Computed values

formula; symmetry; system; functional; result; observed
TiNb2HfSi4; R3m, no. 160; neutral hafnium vacancy (V_Hf), 32 atoms/cell; LAK; electronic DOS in a window of about ±0.4 eV centered on the Fermi energy 0.505 states/eV per atom; -
(11-20) Al2Ga3As5 surface; R3m, no. 160; 8.0 Å thin film; PBEsol; theoretical band gap 0.95 eV; Al0.40Ga0.60As (alloy, F-43m): band gap = 1.92 eV (film, 296 K, band-edge photoluminescence peak energy, composition by AES)